{"compound": "amorphous In-Ga-Zn-O (In:Ga:Zn = 1:1:2)", "system": "Zn atom (bonded to 4 O at 1.91 to 2.09 Å), sample 1, generated by quenching, no defect introduced", "method": "LAK on r2SCAN geometries", "remark": "such values missed their lab check; a learned potential made the glass; the sign means little, as η is near 1", "QCC C_Q for Zn-67 [MHz]": 16.1}
{"compound": "amorphous In-Ga-Zn-O (In:Ga:Zn = 2:1:3)", "system": "Zn atom (bonded to 4 O at 1.95 to 2.06 Å) (the lower in coupling of 2 such), sample 1, generated by quenching, no defect introduced", "method": "HSE06 on r2SCAN geometries", "remark": "such values missed their lab check; a learned potential made the glass", "QCC C_Q for Zn-67 [MHz]": 16.1}
{"compound": "amorphous InGaZnO4", "system": "Zn atom (neighbours O at 1.89, 1.95 and 2.04 Å; H at 1.74 Å; nearest metal Ga at 3.02 Å; 1.74 Å from the defect) at an O vacancy holding one H (charge -1; as H on metal; the missing O was bonded to 1 In and 2 Zn; nearest metals Zn at 1.9 Å, In at 2.2 Å, Zn at 2.4 Å, Ga at 3.0 Å and Zn at 3.5 Å)", "method": "r2SCAN", "remark": "such values missed their lab check; a learned potential made the glass; metals trap two of the electrons, and in HSE06 such forms are almost never as stable as charge +1", "QCC C_Q for Zn-67 [MHz]": 23.1, "EFG asymmetry parameter η": 0.32}
{"compound": "amorphous In-Zn-O with In:Zn = 1:5", "system": "Zn atom (bonded to 5 O; 2.81 Å from the defect) (the lower in coupling of 2 such) at interstitial H (charge +1; as a hydroxyl; nearest metals Zn at 2.4 Å, In at 2.8 Å, Zn at 2.8 Å, Zn at 2.8 Å and In at 2.9 Å)", "method": "r2SCAN", "remark": "such values missed their lab check; a learned potential made the glass; includes a lasting rearrangement of the glass", "QCC C_Q for Zn-67 [MHz]": 7.4, "EFG asymmetry parameter η": 0.52}
{"compound": "amorphous In-Ga-Zn-O (In:Ga:Zn = 2:1:1)", "system": "Zn atom (bonded to 4 O; 3.08 Å from the defect) at an O vacancy (charge 0; the missing O was bonded to 2 In, 1 Ga and 1 Zn; nearest metals Ga at 1.7 Å, In at 2.0 Å, In at 2.2 Å, Zn at 2.2 Å and Zn at 3.1 Å)", "method": "HSE06 on r2SCAN geometries", "remark": "such values missed their lab check; a learned potential made the glass; it may ionize in a larger cell", "QCC C_Q for Zn-67 [MHz]": 23.4}
{"compound": "amorphous In-Ga-Zn-O (In:Ga:Zn = 1:1:4)", "system": "Zn atom (bonded to 3 O; to 4 O without the defect; 3.81 Å from the defect) at an O vacancy holding one H (charge +1; as H on metal; the missing O was bonded to 1 In and 2 Zn; nearest metals Zn at 1.8 Å, In at 2.0 Å, Zn at 3.0 Å, Zn at 3.1 Å and Ga at 3.1 Å)", "method": "HSE06 on r2SCAN geometries", "remark": "such values missed their lab check; a learned potential made the glass", "QCC C_Q for Zn-67 [MHz]": 54.5}
{"compound": "amorphous In-Zn oxide (In:Zn = 1:3)", "system": "Zn atom (bonded to 4 O at 1.99 to 2.03 Å), defect-free, quenched sample 4", "method": "LAK on r2SCAN geometries", "remark": "such values missed their lab check; a learned potential made the glass", "QCC C_Q for Zn-67 [MHz]": -11.1}
{"compound": "amorphous In-Ga-Zn-O (In:Ga:Zn = 1:3:2)", "system": "Zn atom (bonded to 4 O; 3.62 Å from the defect) at an O vacancy holding one H (charge +1; as H on metal; the missing O was bonded to 1 Ga and 3 Zn; nearest metals Ga at 1.7 Å, Zn at 2.1 Å, Zn at 2.1 Å, Zn at 2.3 Å and Ga at 3.0 Å)", "method": "HSE06 on r2SCAN geometries", "remark": "such values missed their lab check; a learned potential made the glass", "QCC C_Q for Zn-67 [MHz]": -20.2}